Computed values

hexagonal europium hydroxide by DFT (r2SCAN) (remark: the magnetic order is undecided) -> largest atomic magnetic moment 5.98 Bohr magnetons, J$_s$ 1.10 T, min(E$_{non}$-FM) − E$_{FM}$ 0.0 meV per magnetic atom
triclinic AlO$_{10}$V$_5$ [P$\bar{1}$, #2] by r²SCAN+U -> largest atomic magnetic moment 1.49 Bohr magnetons, J$_s$ 0.58 T, min(E$_{non}$-FM) − E$_{FM}$ 3 meV per magnetic atom
tetragonal Bi$_2$Te$_4$Yb [I4$_1$/amd, #141] by DFT (r2SCAN) -> largest atomic magnetic moment 0.09 Bohr magnetons, J$_s$ 0.00 T, absolute value of the spin polarization at E$_F$ 74 %, min(E$_{non}$-FM) − E$_{FM}$ 1 meV per magnetic atom
Fe2ErB2 [I4/mmm, No. 139] by DFT-PBE (remark: 4f moments left out) -> largest atomic magnetic moment 0.72 Bohr magnetons, J$_s$ 0.00 T, absolute value of the spin polarization at E$_F$ 0.0 %, min(E$_{non}$-FM) − E$_{FM}$ -6 meV per magnetic atom
SrMn2P2 [I4/mmm] by r²SCAN+rVV10 -> largest atomic magnetic moment 3.59 Bohr magnetons, J$_s$ 0.00 T, min(E$_{non}$-FM) − E$_{FM}$ -433 meV per magnetic atom
cubic VOF (vanadium(III) oxyfluoride) [P2$_1$3, #198] by r²SCAN+rVV10 -> largest atomic magnetic moment 1.59 Bohr magnetons, J$_s$ 0.79 T, absolute value of the spin polarization at E$_F$ 100 %, min(E$_{non}$-FM) − E$_{FM}$ 125 meV per magnetic atom
Cs2MnBr6 [Fm-3m] by r²SCAN+U -> largest atomic magnetic moment 3.58 Bohr magnetons, J$_s$ 0.00 T, min(E$_{non}$-FM) − E$_{FM}$ -3 meV per magnetic atom
tetragonal F$_5$LiNi$_2$ [I4$_1$/amd, #141] by DFT (r2SCAN) -> largest atomic magnetic moment 1.71 Bohr magnetons, J$_s$ 0.00 T, min(E$_{non}$-FM) − E$_{FM}$ -6 meV per magnetic atom